Boltzmann equation in the hybrid HSE06 predicts that Cs2I4O11 [P2_1, No. 4] (temperature: 300) has an orientation-averaged phonon thermal conductivity at room temperature calculated with the HSE06 hybrid functional of 0.56 W m-1 K-1, a κL along the lowest-κ direction at room temperature (HSE06, BTE) of 0.44 W m-1 K-1, a ratio of κL along the most conductive direction to that along the least conductive at room temperature (Boltzmann transport, HSE06) of 1.66, an average phonon linewidth-to-frequency ratio at room temperature from the Boltzmann transport equation with HSE06 of 6.02 % and a proportion of lattice thermal conductivity due to interband phonon tunnelling at room temperature (Boltzmann transport, HSE06) of 45.66 %.
Boltzmann equation in the hybrid HSE06 predicts that Zn2SeS [P-4m2] (temperature: 300) has an orientation-averaged phonon thermal conductivity at room temperature calculated with the HSE06 hybrid functional of 17.9 W m-1 K-1, a κL along the lowest-κ direction at room temperature (HSE06, BTE) of 16.53 W m-1 K-1, a ratio of κL along the most conductive direction to that along the least conductive at room temperature (Boltzmann transport, HSE06) of 1.13, an average phonon linewidth-to-frequency ratio at room temperature from the Boltzmann transport equation with HSE06 of 1.39 % and a proportion of lattice thermal conductivity due to interband phonon tunnelling at room temperature (Boltzmann transport, HSE06) of 0.41 %.